HfO4Zr (Cmmm, no. 65), point defect Ta_Hf / r2SCAN / Ta–O nearest-neighbour bond length for charge 0 2.02 Å / distance of the Ta atom from the lattice site, charge 0 0.00 Å / Ta–O nearest-neighbour bond length for charge -2 2.04 Å / distance of the Ta atom from the lattice site, charge -2 0.32 Å / Ta–O nearest-neighbour bond length for charge -3 2.00 Å / distance of the Ta atom from the lattice site, charge -3 0.38 Å